DFT results

Y3Ni3Ir (space group Cmcm), 193Ir Mössbauer spectrum | r2SCAN | isomer shift against Ir metal (Ir): 1.47 mm/s
Sm3Ir4Sn13 (space group Pm-3n), 193Ir Mössbauer spectrum | r2SCAN | isomer shift against Ir metal (Ir): -0.59 mm/s